Computed values

Compound  Symmetry  experimental value  Functional  Calculated VBM–CBM gap [eV]
Ca3SnS4  Pmn21  -  hybrid DFT (HSE06)  0.54
lutetium copper silicide LuCuSi  P6₃/mmc  -  DFT (r2SCAN)  0.00
rubidium lutetium hafnium oxide RbLuHf₂O₆  Pmc2₁  -  hybrid DFT (HSE06)  5.99
LaNi3Cu2  P6/mmm  band gap = 0 eV (Haucke compound, a metal, no gap)  DFT (r2SCAN)  0.00
CsHgPO₄  I4̄  -  DFT (PBE)  1.99
Sr₃BiO₃Br₃  Cm  -  HSEsol  4.91
CdGeI₄  C2/m  -  hybrid DFT (HSE06)  2.72
AlHF₂  Ima2  -  hybrid DFT (HSE06)  6.74
copper bromide CuBr₂  P2₁/c  -  r2SCAN+rVV10  0.53
xifengite (Fe₅Si₃)  -  band gap = 0 eV (metallic, no gap)  DFT (r2SCAN)  0.00
Ag₂GaBS₄  I4̄  -  an optimally tuned hybrid with spin-orbit coupling  3.15
lanthanum chromium osmium oxide La₂CrOsO₆  P2₁/c  -  DFT (r2SCAN)  0.47